Q: What does RPBE//rev-vdW-DF2 give for BN(C(CH3)(NCH3))(CH3)* → Me-amd* + B* on Ru(10-15) (Me-amd: N,N'-dimethylacetamidinate)?
A: The activation barrier from the adsorbed reactant is 0.88 eV.